Calculations on the (010) surface of Bi3PS3 (space group P21/m) (10.2 Å film) with DFT-LDA (remark: doubtful: it includes the strain energy of another functional's geometry) yield a surface energy of 0.7 J/m2.

With SCAN+rVV10, we obtain for the (010) Ba2MgAl2As4 surface (space group C2/m, no. 12) (8.1 Å thick film) (remark: doubtful: it includes the strain energy of another functional's geometry) a surface energy of 1.0 J/m2.